{"compound": "scandium indium gallium nitride (ScIn2Ga2N5)", "space_group": "Imm2, orthorhombic", "method": "DFT (r2SCAN)", "m_e* [m_e]": 0.17}
{"compound": "GeHfO8Sn2", "space_group": "C2/m, monoclinic", "method": "DFT-LDA", "m_e* [m_e]": 0.28}